Simulation summary

crystal, symmetry, system, functional, result, experimental value
10H-SiC, "P3m1, #156", +0.5% biaxial strain in the (10-10) plane, DFT (r2SCAN), "lowest zone-center optical phonon frequency (negative if imaginary) 93.41 cm-1; mean clamped-ion dielectric constant 6.636; n_avg (long-wavelength limit, mean over directions) 2.576", "unstrained SiC (phase not stated): electronic permittivity = 6.7 (approximate), refractive index = 2.67 (infrared)"
GaAl4BP6, "Cm, #8", -, DFT (r2SCAN), "lowest zone-center optical phonon frequency (negative if imaginary) 91.12 cm-1; mean clamped-ion dielectric constant 8.334; n_avg (long-wavelength limit, mean over directions) 2.887", -
GeSi5, I-4m2, -3% uniaxial strain along [110], DFT-PBEsol, lowest zone-center optical phonon frequency (negative if imaginary) 102.7 cm-1; orientation-averaged phonon thermal conductivity at 300 K 53.74 W/(m K); κL perpendicular to c at 300 K 58.83 W/(m K); average κL at 300 K (isotopically pure) 58.59 W/(m K), -
AgMn2InTe4, "I-42m, #121", -1.5% biaxial strain in the (001) plane, DFT (r2SCAN), lowest zone-center optical phonon frequency (negative if imaginary) 36.82 cm-1, -
Ta2MoAu, Fm-3m, -, MACE-MPA-0 (machine-learned potential), lowest zone-center optical phonon frequency (negative if imaginary) 125.8 cm-1, -
Zn2Sn2S3Se, Cm, -, DFT-PBEsol, "lowest zone-center optical phonon frequency (negative if imaginary) 32.17 cm-1; mean clamped-ion dielectric constant 8.936; n_avg (long-wavelength limit, mean over directions) 2.989", -
Mg2Cd2HgSeTe4, "Cm, #8", "-3% biaxial strain in the (010) plane, other dimensions held", PET-MAD-S 1.6+D3(BJ) (machine-learned potential), lowest zone-center optical phonon frequency (negative if imaginary) 20.28 cm-1, -
Zn4S2SeTe, "Pm, #6", -, Stillinger-Weber (force field), lowest zone-center optical phonon frequency (negative if imaginary) 76.65 cm-1, -
NaCl-type MgSe, -, +1.5% biaxial strain in the (110) plane, DFT-PBEsol, "lowest zone-center optical phonon frequency (negative if imaginary) 161.3 cm-1; mean clamped-ion dielectric constant 6.737; n_avg (long-wavelength limit, mean over directions) 2.596", "unstrained MgSe (rock salt, Fm-3m): refractive index = 2.44 (at 589 nm); unstrained MgSe (rock-salt, Fm-3m): electronic permittivity = 5.95"
Hf2ScN, P63/mmc, +2.4% uniaxial strain along [11-20], DFT (r2SCAN), lowest zone-center optical phonon frequency (negative if imaginary) 39.51 cm-1, -
RaCd2Sb2, "P-3m1, #164", at 2 GPa, DFT (r2SCAN), lowest zone-center optical phonon frequency (negative if imaginary) 41.70 cm-1, -
SrCa2NP, P4/mmm, -, hybrid DFT (HSE06), lowest zone-center optical phonon frequency (negative if imaginary) -59.36 cm-1, -
Ba4N2HI, "R-3m, #166", -, PET-OMat-S (machine-learned potential), lowest zone-center optical phonon frequency (negative if imaginary) 23.06 cm-1, -
AgCuF6, "R-3, #148", -1.2% biaxial strain in the (11-20) plane, DFT-PBEsol, lowest zone-center optical phonon frequency (negative if imaginary) 93.84 cm-1, -
InCl2I, "C2/m, #12", -, MACE-MPA-0+D3(BJ) (machine-learned potential), lowest zone-center optical phonon frequency (negative if imaginary) 10.59 cm-1, -
CuAgBi, "P63mc, #186", on the lattice of CuInBi, DFT-PBEsol, lowest zone-center optical phonon frequency (negative if imaginary) 23.51 cm-1, -
fluorite-type PtAl2, Fm-3m, -2.4% uniaxial strain along [001], MEAM (force field), lowest zone-center optical phonon frequency (negative if imaginary) 332.6 cm-1, -
Pd3FeZn2, P4/mmm, -, DFT (r2SCAN), lowest zone-center optical phonon frequency (negative if imaginary) 81.45 cm-1, -
In3C2, "R-3m, #166", -, DFT-PBEsol, lowest zone-center optical phonon frequency (negative if imaginary) 59.73 cm-1, -
ordered Cd0.8Hg0.2Se, "R3m, #160", at 8 GPa, Stillinger-Weber (force field), lowest zone-center optical phonon frequency (negative if imaginary) 35.80 cm-1, -
MgGa2TiO6, "R3, #146", on the lattice of MgAl2TiO6, MACE-MPA-0 (machine-learned potential), lowest zone-center optical phonon frequency (negative if imaginary) 167.9 cm-1, -
Cs2SnCl2I2, "I4/mmm, #139", -0.8% biaxial strain in the (100) plane, DFT-PBEsol, lowest zone-center optical phonon frequency (negative if imaginary) 25.14 cm-1, -
Mg4IrCu, I422, at 10 GPa, DFT-PBEsol, lowest zone-center optical phonon frequency (negative if imaginary) 130.6 cm-1, -
In2GaAsSb2, "P-4m2, #115", at 6 GPa, DFT-PBEsol, lowest zone-center optical phonon frequency (negative if imaginary) 16.27 cm-1, -
Al2Tl2SSe3, "P3m1, #156", -3% biaxial strain in the (0001) plane, DFT (r2SCAN), lowest zone-center optical phonon frequency (negative if imaginary) 30.71 cm-1, -
3R-MoSe2, "R3m, #160", +1% uniaxial strain along [1-100], PET-MAD-S 1.6+D3(BJ) (machine-learned potential), lowest zone-center optical phonon frequency (negative if imaginary) 157.7 cm-1, -
Zr2Co, "I4/mcm, #140", -, BEEF-vdW, lowest zone-center optical phonon frequency (negative if imaginary) 83.26 cm-1, -
ordered In0.4Ga0.6Sb, "R3m, #160", -, PET-MAD-S 1.6 (machine-learned potential), lowest zone-center optical phonon frequency (negative if imaginary) 28.52 cm-1, -
MoGeSi, "P4/mmm, #123", -, DFT-PBEsol, lowest zone-center optical phonon frequency (negative if imaginary) 158.6 cm-1; ab-plane electron-phonon resistivity at 300 K 32.10 uOhm cm; c-axis resistivity due to electron-phonon scattering at 300 K 17.59 uOhm cm; λep 0.154; conduction-electron mean free path at 300 K 20.36 nm, -
TiOs2Ge, "Fm-3m, #225", -, PET-MAD-S 1.6 (machine-learned potential), lowest zone-center optical phonon frequency (negative if imaginary) 181.9 cm-1, -
YSF, "Pnma, #62", -3% biaxial strain in the (001) plane, r²SCAN+D3(BJ), "lowest zone-center optical phonon frequency (negative if imaginary) 42.08 cm-1; mean clamped-ion dielectric constant 4.295; n_avg (long-wavelength limit, mean over directions) 2.072", -
Ba3Hf2S7, "I4/mmm, #139", -, PET-OMat-S (machine-learned potential), lowest zone-center optical phonon frequency (negative if imaginary) 30.62 cm-1, -